[r2SCAN+D3(BJ)-ATM] ordered Sr0.5Ca0.5HfN2 in P4mm, no. 99: wavenumber of the lowest-lying optical phonon at the Brillouin zone centre (negative if imaginary) = -55.59 cm⁻¹, ⟨ε_∞⟩ = 6.013, static refractive index n(0) averaged over directions = 2.452
[GGA-PBEsol] silver aluminum diselenide in P-4m2, no. 115: wavenumber of the lowest-lying optical phonon at the Brillouin zone centre (negative if imaginary) = 44.41 cm⁻¹, average lattice thermal conductivity at 300 K = 1.808 W m⁻¹ K⁻¹, phonon thermal conductivity κ_ph in the plane normal to c at 300 K = 2.050 W m⁻¹ K⁻¹, average lattice thermal conductivity of the isotopically pure crystal at 300 K = 1.817 W m⁻¹ K⁻¹
[HSE06] B11 TiAu in P4/nmm, +2.4% uniaxial strain along [001]: wavenumber of the lowest-lying optical phonon at the Brillouin zone centre (negative if imaginary) = 102.3 cm⁻¹
[PET-OMAD-S (machine-learned potential)] Zr6C3N2 in C2/m: wavenumber of the lowest-lying optical phonon at the Brillouin zone centre (negative if imaginary) = 173.8 cm⁻¹
[PET-MAD-S 1.6 (machine-learned potential)] In5GaAsPSb4 in Cm, no. 8, +1% uniaxial strain along [100]: wavenumber of the lowest-lying optical phonon at the Brillouin zone centre (negative if imaginary) = 37.40 cm⁻¹
[r²SCAN] Ru2Al3 in I4/mmm, no. 139, -4.5% biaxial strain in the (110) plane, other dimensions held: wavenumber of the lowest-lying optical phonon at the Brillouin zone centre (negative if imaginary) = 154.2 cm⁻¹
[r²SCAN] LiScAlBiO6 in R3, +3% uniaxial strain along [1-100]: wavenumber of the lowest-lying optical phonon at the Brillouin zone centre (negative if imaginary) = 169.5 cm⁻¹, ⟨ε_∞⟩ = 4.634, static refractive index n(0) averaged over directions = 2.153
[GGA-PBEsol] Ag3BiS2Te2 in C2, no. 5: wavenumber of the lowest-lying optical phonon at the Brillouin zone centre (negative if imaginary) = 30.32 cm⁻¹